HSE06 hybrid DFT predicts that Sb substituting for S (site 3 of 3) in W3MoS3Te5 (P1) (1 in 6) (remark: doubtful: it includes the strain energy of another functional's geometry) has a substitution energy of 2.1 eV.

r2SCAN+rVV10 gives Sn substituting for Si in Ti5Si3 (P63/mcm) (1 in 12) a substitution energy of 1.4 eV.

PET-OMat-S (machine-learned potential) predicts that palladium at the iron position (Pd_Fe) in BFe2 (I4/mcm) (on 1 of 16 sublattice sites) has a substitution energy of 1.0 eV.

vdW-DF-cx predicts that zinc at the tin position (Zn_Sn) (site 2 of 3) in GaLa4Sn3 (Pmm2) (on 1 of 12 sublattice sites) (remark: doubtful: it includes the strain energy of another functional's geometry) has a substitution energy of 1.7 eV.

DFT-LDA gives Ga substituting for Zn in ZnAl3 (C2/m) (1 in 9) (remark: doubtful: it includes the strain energy of another functional's geometry) a substitution energy of 0.0 eV.

PET-OMat-S (machine-learned potential) gives iridium at the niobium position (Ir_Nb) in orthorhombic KNbO3 (on 1 of 6 sublattice sites) a substitution energy of 7.6 eV.

r2SCAN meta-GGA predicts that manganese at the boron position (Mn_B) in wurtzite BP (on 1 of 36 sublattice sites) has a substitution energy of 3.2 eV.

SevenNet-0+D3(BJ) (machine-learned potential) gives carbon at the arsenic position (C_As) (site 1 of 2) in AsRuSe (P21) (on 1 of 12 sublattice sites) a substitution energy of 2.6 eV.

PET-OMat-S (machine-learned potential) gives sodium at the calcium position (Na_Ca) in AuCa2Pt (Fm-3m) (on 1 of 16 sublattice sites) a substitution energy of 1.1 eV.

DFT (PBEsol) predicts that hafnium at the titanium position (Hf_Ti) in NTi3Zn3 (Fd-3m) (on 1 of 12 sublattice sites) has a substitution energy of 0.1 eV.

DFT (PBEsol) gives manganese at the platinum position (Mn_Pt) (site 1 of 2) in AuBa6PdPt2 (R3) (on 1 of 6 sublattice sites) a substitution energy of 3.4 eV.

DFT (PBEsol) predicts that gallium at the titanium position (Ga_Ti) in F6MgTi (R-3) (on 1 of 4 sublattice sites) has a substitution energy of 7.7 eV.

SG4 predicts that barium at the potassium position (Ba_K) (6-fold site) in K4P2Pt (R-3m) (on 1 of 16 sublattice sites) (remark: doubtful: it includes the strain energy of another functional's geometry) has a substitution energy of -1.3 eV.

DFT-LDA gives Co substituting for Fe in FeZnSn2O6 (R3) (1 in 4) (remark: doubtful: it includes the strain energy of another functional's geometry) a substitution energy of 0.9 eV.

r2SCAN meta-GGA predicts that tin at the tantalum position (Sn_Ta) in fergusonite GdO4Ta (C2/c) (on 1 of 4 sublattice sites) has a substitution energy of 7.3 eV.

r2SCAN meta-GGA gives Sn substituting for Al (3-fold site) in YAl3C3 (P63/mmc) (1 in 18) a substitution energy of 3.0 eV.

PET-OMat-S (machine-learned potential) gives arsenic at the nitrogen position (As_N) (site 1 of 3) in Al2In2N3P (Pm) (on 1 of 12 sublattice sites) a substitution energy of 0.2 eV.

PET-OMat-S (machine-learned potential) predicts that nickel at the cobalt position (Ni_Co) in hexagonal CoGeMn (P63/mmc) (on 1 of 12 sublattice sites) has a substitution energy of -0.1 eV.

SevenNet-0 (machine-learned potential) gives calcium at the cadmium position (Ca_Cd) in cinnabar CdTe (P3121) (on 1 of 12 sublattice sites) a substitution energy of -2.2 eV.

BLYP gives magnesium at the germanium position (Mg_Ge) in A15 GeV3 (Pm-3n) (on 1 of 8 sublattice sites) (remark: doubtful: it includes the strain energy of another functional's geometry) a substitution energy of 2.3 eV.

SevenNet-l3i5 (machine-learned potential) gives cobalt at the platinum position (Co_Pt) in Au3Pt (P-6m2) (on 1 of 9 sublattice sites) a substitution energy of 0.7 eV.

HSE06 hybrid DFT gives Ta substituting for Ti (site 2 of 2) in Ti4GaC2As (P-6m2) (1 in 16) a substitution energy of 0.2 eV.

MACE-MPA-0 (machine-learned potential) gives germanium at the aluminum position (Ge_Al) (next to 8 Al and 4 Mo) in Al12Mo2TaTi (Fmmm) (on 1 of 24 sublattice sites) a substitution energy of 0.9 eV.

PET-OMat-S (machine-learned potential) predicts that tin at the tantalum position (Sn_Ta) in RhTa (P4/nmm) (on 1 of 16 sublattice sites) has a substitution energy of 1.0 eV.

DFT-LDA gives nickel at the aluminum position (Ni_Al) (site 1 of 6) in Al12Nb3Ta (P2/m) (on 1 of 24 sublattice sites) (remark: doubtful: it includes the strain energy of another functional's geometry) a substitution energy of 1.1 eV.

SevenNet-l3i5+D3(BJ) (machine-learned potential) gives bromine at the sulfur position (Br_S) (site 3 of 3) in In2S3Sb2Te3 (R3m) (on 1 of 12 sublattice sites) a substitution energy of -0.5 eV.

HSE06 hybrid DFT gives lithium at the zinc position (Li_Zn) in AgAu2CaZn2 (P-3m1) (on 1 of 12 sublattice sites) a substitution energy of -0.2 eV.

HSE06 hybrid DFT predicts that lanthanum at the strontium position (La_Sr) in CaGeSr (P31m) (on 1 of 9 sublattice sites) (remark: doubtful: it includes the strain energy of another functional's geometry) has a substitution energy of 0.1 eV.

MS1 predicts that gallium at the boron position (Ga_B) (site 3 of 3) in AlB6N7 (C2) (on 1 of 24 sublattice sites) (remark: doubtful: it includes the strain energy of another functional's geometry) has a substitution energy of 3.4 eV.

r2SCAN meta-GGA gives germanium at the indium position (Ge_In) in Au2InZn2 (I4/mmm) (on 1 of 5 sublattice sites) a substitution energy of 0.9 eV.

DFT (PBEsol) gives calcium at the palladium position (Ca_Pd) in PdTa (P4/nmm) (on 1 of 16 sublattice sites) a substitution energy of 3.1 eV.

r2SCAN+SOC gives silicon at the gallium position (Si_Ga) in GaGeLaRh2 (I4mm) (on 1 of 5 sublattice sites) (remark: doubtful: it includes the strain energy of another functional's geometry) a substitution energy of -0.6 eV.